| formula | system | theory | remark | ¹⁷O C_Q [MHz] |
|---|---|---|---|---|
| a-InGaZnO4 (cooling rate 270 K/ps) | O atom (bonded to 2 In, 1 Ga and 1 Zn; to 1 In, 1 Ga and 1 Zn without the defect; 3.95 Å from the defect) at interstitial H (charge +1; as a hydroxyl; nearest metals Zn at 2.4 Å, Zn at 2.6 Å, In at 2.7 Å, Ga at 3.0 Å and In at 3.0 Å) | HSE06 on r²SCAN geometries | such values missed their lab check; a learned potential made the glass; includes a lasting rearrangement of the glass | 3.93 |